DFT results

Crystal	System	Method	Bond angle Si-F-Hf [degrees]
zircon-type HfO4Si	F dopant on an O site next to a Hf monovacancy (FO–VHf), charge -1, C1 symmetry, atom: the defect's F, with 1 Si and 1 Hf as neighbours	r²SCAN	97